Computed values

- Ti3NbIn2N2(10-10) [#156]: DFT (LDA) specific surface energy 1.84 J/m2